Crystal, Case, Method, Upward displacement of the Pt atom at 204.23 fs [Å], Upward displacement of the Pt atom at 270.23 fs [Å]
bare Pt(111), "recoil ejection of Pt from the surface, kick along the outward normal to the Pt atom, which has 9 Pt-Pt bonds to the surface and is outermost, 0.80 nm² cell at 0 K, one trajectory after a recoil of 7.781 eV", r²SCAN molecular dynamics, 3.53, 4.03